Computed values

| Compound | Space group | Case | Functional | Result |
|---|---|---|---|---|
| Nb₂Ba₄O₉ | P6₃/m, hexagonal | - | GGA-PBEsol | unit-cell parameter a 6.053 Å; cell parameter along the c axis 16.52 Å; density ρ 5.571 g/cm3; mean nearest-neighbor separation 2.148 Å; shortest O–X distance (X in the first shell) 1.886 Å; distance from oxygen to the furthest atom in its first coordination sphere 2.157 Å |
| W2Re2SSe7 | Pm | +2.4% uniaxial strain along [100] | r²SCAN+D3(BJ) | unit-cell parameter a 5.856 Å; cell parameter along the b axis 3.219 Å; cell parameter along the c axis 12.95 Å; density ρ 9.015 g/cm3; mean nearest-neighbor separation 2.477 Å; shortest S–X distance (X in the first shell) 2.365 Å |